Simulation summary

Formula & System & Method & Remark & Result \\
\hline
the reaction SiIOC(CH3)(CHC(CH3)(O))* → SiOC(CH3)(CHC(CH3)(O))* + I* on Co/Si-terminated CoSi2(110) & - & r²SCAN+rVV10//rev-vdW-DF2 & the same calculation in rev-vdW-DF2 missed its lab check; DFT didn't follow the whole path & transition-state energy relative to the adsorbed reactant 0.41 eV \\
reaction MoCp2Cl2* → Mo(cyclo[CCHCHCHCH])CpCl2* + H* on Mo(110) precovered with 1.7 (Cp) per nm² & surface cell area 1.75 nm² & optB88-vdW//rev-vdW-DF2 & the same calculation in rev-vdW-DF2 missed its lab check on clean surfaces' barriers; an adsorbed state may be short-lived; the barrier may be too low, as DFT didn't follow the whole path & transition-state energy relative to the adsorbed reactant 0.35 eV \\
SiHBr* → SiH* + Br* on Si-terminated HfSi(210) (b < c < a) & - & rev-vdW-DF2 & this method missed its lab check & transition-state energy relative to the adsorbed reactant 0.04 eV \\
dissociation of adsorbed Al(CH3)2Cl into adsorbed Al(CH3)2 and Cl on CO-precovered Al/Co-terminated CoAl(110) (6.6 CO/nm²) & surface cell area 0.91 nm² & rev-vdW-DF2 & this method missed its lab check on clean surfaces' barriers & transition-state energy relative to the adsorbed reactant 0.64 eV \\
reaction Rh(cyclo[CCH2CH2CHCHCH2CH2CH])(Cp)* → Rh(Cp)* + cyclo[CCH2CH2CHCHCH2CH2CH]* on Rh(100) & - & RPBE//rev-vdW-DF2 & an adsorbate's ring lies on the surface, and has nearly left its metal; the barrier may be too low, as DFT didn't follow the whole path; the barrier may be far too high, as the path may not begin at the reactant's lowest pose & transition-state energy relative to the adsorbed reactant 0.98 eV \\
reaction Ni(cyclo[CCHCHCHCH])(Cp)* → Ni(Cp)* + cyclo[CCHCHCHCH]* on Ni/Si-terminated NiSi(010) (axes b < a < c) & - & rev-vdW-DF2 & this method missed its lab check; an adsorbate's ring lies on the surface, and has nearly left its metal; the surface itself rearranges; the barrier may be far too high, as the path may not begin at the reactant's lowest pose & transition-state energy relative to the adsorbed reactant 0.46 eV \\
surface reaction Pt(CH2CHCH2)_ads → Pt(CH2CCH2)_ads + H_ads on single-crystal Pt(111) & - & optB88-vdW//rev-vdW-DF2 & the same calculation in rev-vdW-DF2 missed its lab check & transition-state energy relative to the adsorbed reactant 1.20 eV \\
loss of one H atom from adsorbed CH2CCH to the surface, forming CH2CC* and H*, on Al-terminated Ni2Al3(10-11) & - & RPBE//rev-vdW-DF2 & - & transition-state energy relative to the adsorbed reactant 1.62 eV \\
reaction Hf(HN(CH3)2)(N(CH3)2)2(NH2)(Cp)* → Hf(N(CH3)2)2(NH2)(Cp)* + HN(CH3)2* on Hf/N-terminated HfN(100) & - & RPBE//rev-vdW-DF2 & only an estimate, as no saddle converged; the top lies below the separated reactants or products & transition-state energy relative to the adsorbed reactant -0.11 eV \\
bond scission SiHCl3* → SiCl3* + H* on Ru/Si-terminated CsCl-structure RuSi(110) bearing 2.1 coadsorbed trimethylenemethane per nm² & 0.97 nm² cell, tmm: trimethylenemethane & optB88-vdW//rev-vdW-DF2 & the same calculation in rev-vdW-DF2 missed its lab check on clean surfaces' barriers; it may split as it lands; a lower path may have been missed & transition-state energy relative to the adsorbed reactant 0.16 eV \\
surface step Al(CH3)ClI* → AlClI* + CH3* on aluminum/copper-terminated θ-CuAl2(101) & - & optB88-vdW//rev-vdW-DF2 & the same calculation in rev-vdW-DF2 missed its lab check & transition-state energy relative to the adsorbed reactant 0.55 eV; Ea,app (from the gas-phase reactant) -1.05 eV \\
reaction chd* → cyclo[CH2CHCHCHCHCH]* + H* on Ir(111) precovered with 1.9 (EtCp) per nm² & 1.61 nm² cell, chd: 1,3-cyclohexadiene & rev-vdW-DF2 & this method missed its lab check on clean surfaces' barriers & transition-state energy relative to the adsorbed reactant 0.50 eV \\